| Formula | Symmetry | Case | Theory | Remark | E_vac − E_VBM [eV] |
|---|---|---|---|---|---|
| monoclinic AlO3V | P21/m, No. 11 | (100) facet, t_film = 14.7 Å | HISS | not the ground state | 7.21 |
| orthorhombic AgInS2 | - | (100) facet, t_film = 3.5 Å | vdW-DF2 | - | 6.10 |
| rhombohedral LuNaSe2 | R-3m, No. 166 | (11-20) facet, t_film = 10.0 Å | GGA-PBEsol | - | 4.73 |
| tetragonal Ag2KO4V | I-42m, No. 121 | (100) facet, t_film = 5.8 Å | r²SCAN+D3(BJ)-ATM | - | 5.49 |
| InGaF6 | R-3 | (11-20) surface, 10.3 Å film | DFT-LDA | - | 10.05 |
| trigonal PtSSe | P-3m1, No. 164 | sheet, layer number N = 1 | BEEF-vdW | doubtful | 6.72 |
| orthorhombic Al2As3B | Imm2, No. 44 | (010) facet, t_film = 17.1 Å | HSE12 | - | 5.20 |
| trigonal Al2AsGa2P3 | P3m1, No. 156 | (11-20) facet, t_film = 7.8 Å | DFT-LDA | - | 5.78 |
| InSbSe3 | - | neutral Se monovacancy (next to 3 In and 3 Sb) in a sheet, 20-atom supercell | DFT-LDA | - | 5.36 |
| monoclinic Ge2Si5 | C2/m, No. 12 | (001) facet, slab thickness 17.6 Å, H-passivated | HISS | - | 5.02 |
| tetragonal Cs2I4Te | I4/mmm, No. 139 | (101) facet, t_film = 6.4 Å | HSE06 hybrid DFT | - | 5.58 |
| trigonal HgMg2S4Zn | P3m1, No. 156 | (11-20) facet, t_film = 4.0 Å | r2SCAN meta-GGA | - | 6.48 |
| monoclinic Ca2S6SnZr | P21/c, No. 14 | (010) facet, t_film = 14.0 Å | GGA-PBEsol | - | 6.08 |
| ReSeTe | P-1 | sheet, 2 layers | HSE06+D3 | - | 5.30 |
| monoclinic CdHg2Te5Zn2 | C2, No. 5 | (100) facet, t_film = 5.0 Å | AM05 | - | 4.83 |
| orthorhombic Ca2CdSb2 | Pnma, No. 62 | (110) facet, t_film = 7.7 Å | r²SCAN+rVV10 | - | 4.09 |
| rhombohedral Se8Sn3Te | R-3m, No. 166 | sheet, 2-layer-thick film | sX-LDA | doubtful: this k-mesh is coarse for a metal | 6.10 |
| monoclinic C3Mg2 | C2/m, No. 12 | (100) facet, t_film = 18.6 Å | GGA-PBEsol | - | 4.04 |
| trigonal CF2N2Sr2 | P-3m1, No. 164 | (11-20) facet, t_film = 6.0 Å | GAM | - | 3.67 |
| tetragonal Ga4InSb5 | I-4, No. 82 | (100) facet, t_film = 9.8 Å | HISS+SOC | - | 5.15 |
| trigonal Al4AsP2Sb | P3m1, No. 156 | (11-20) facet, t_film = 6.0 Å | GGA-PBEsol | - | 5.20 |
| hexagonal Ag2AsBa2Sb | P-6m2, No. 187 | (11-20) facet, t_film = 4.7 Å | SG4 | - | 3.46 |
| CoFCl | - | neutral Co vacancy in a sheet, 36-atom cell | r2SCAN meta-GGA | doubtful: it relaxed to a cell whose proportions differ from the given one's by over 8% | 6.85 |
| tetragonal O4RuTa | I41md, No. 109 | (110) facet, t_film = 7.2 Å | HSE06 hybrid DFT | - | 7.13 |